DFT results

RuSi (Pm-3m, cubic), in biaxial tension in (111), equal strains in the plane, free along its normal | r2SCAN meta-GGA | true stress averaged over the two in-plane directions at ε_biax = 0.8% 2.49 GPa | true stress averaged over the two in-plane directions at ε_biax = 2% 6.43 GPa | true stress averaged over the two in-plane directions at ε_biax = 4% 13.1 GPa
SiC (F-43m), in biaxial tension in (111), equal strains in the plane, free along its normal | RPBE | true stress averaged over the two in-plane directions at ε_biax = 12% 38.1 GPa | true stress averaged over the two in-plane directions at ε_biax = 14% 40.3 GPa | true stress averaged over the two in-plane directions at ε_biax = 16% 41.6 GPa | true stress averaged over the two in-plane directions at ε_biax = 18% 42.2 GPa | true stress averaged over the two in-plane directions at ε_biax = 20% 42.3 GPa | true stress averaged over the two in-plane directions at ε_biax = 22% 42.0 GPa
Al3Sc (Pm-3m), L12 structure, in biaxial tension in (100), equal strains in the plane, free along its normal | RPBE (remark: past the first instability in r2SCAN) | true stress averaged over the two in-plane directions at ε_biax = 9.4% 10.1 GPa | true stress averaged over the two in-plane directions at ε_biax = 10% 10.2 GPa | true stress averaged over the two in-plane directions at ε_biax = 10.2% 10.1 GPa | true stress averaged over the two in-plane directions at ε_biax = 10.5% 9.75 GPa | true stress averaged over the two in-plane directions at ε_biax = 11% 8.20 GPa | true stress averaged over the two in-plane directions at ε_biax = 12% 6.82 GPa